DFT results

Q: What does rVV10 give for C10H14FeN4O12 (space group No. 2) (at p = 8 GPa) (remark: without LO-TO splitting)?
A: The highest Γ-point phonon frequency is 3409 cm⁻¹.

Q: What does PBEsol give for Hf3Nb2N5 (space group No. 12)?
A: The mean density of states in a window of roughly ±0.2 eV centred on EF is 0.314 states/eV per atom.

Task: estimate the HSE06 result for TaNb3Mo3Al (space group No. 146) (remark: doubtful: it includes the strain energy of another functional's geometry).
Answer: formation enthalpy -0.15 eV per atom

Task: estimate the PET-OMat-S (machine-learned potential) result for Hf2MnCo3 (space group R-3m) (remark: without LO-TO splitting).
Answer: highest Γ-point phonon frequency 318 cm⁻¹

Task: estimate the PBEsol result for SrCd2H6 (space group No. 12).
Answer: me* 0.57 mₑ

Q: What does LDA give for Ge2PbC2 (space group No. 12) (remark: doubtful: the k-mesh, or the interpolation on it, may be too coarse)?
A: The mean density of states in a window of roughly ±0.2 eV centred on EF is 0.316 states/eV per atom.

Q: What does PBEsol give for ZrTiIr (space group No. 74) (-0.5% (001) biaxial strain)?
A: The volume per atom is 17.0 Å3/atom.

Task: estimate the r²SCAN result for Cr3Al2B2 (space group Cmmm) (+2% biaxial strain in the (001) plane, other dimensions held) (remark: not the ground state).
Answer: calculated bandgap 0.00 eV